First-principles data

r²SCAN+rVV10 predicts that SnHgCu₂TeSe₃ (space group Cm) has a density of 6.58 g/cm³, an energy above competing phases of 30 meV/atom and a cohesive energy of 3.16 eV/atom.
G0W0@r²SCAN predicts that SnSe₃ (space group P2₁/m) has a calculated band gap by G0W0 of 0.36 eV.